Crystal & Symmetry & System & Method & Result \\
\hline
CuBiP$_2$Se$_6$ & P$\bar{3}$1c & - & r2SCAN+rVV10 & energy of exfoliation 17.1 meV Å⁻²; layer exfoliation energy (ΔE$_{exf}$) 63 meV atom⁻¹; monolayer E$_{vac}$ − E$_{VBM}$ 5.29 eV \\
anatase TiO$_2$ & I4$_1$/amd & yttrium dopant on a titanium site neighboring a nitrogen dopant on an oxygen site & r²SCAN & (2-/+) defect level above the top of the valence band 1.64 eV \\
GdCuAs2 & P4/nmm & (001) surface, ending in half a plane of As over Gd & r²SCAN & local moment on the gadolinium atoms nearest the surface 7.03 μB \\
alpha-Si$_3$N$_4$ & - & silicon interstitial & HSE & (2+/3+) defect level above the top of the valence band 0.31 eV; (2+/3+) defect level below the bottom of the conduction band 5.82 eV; (+/2+) defect level above the top of the valence band 2.82 eV; (+/2+) defect level below the bottom of the conduction band 3.32 eV; (0/+) defect level above the top of the valence band 3.54 eV; (0/+) defect level below the bottom of the conduction band 2.60 eV \\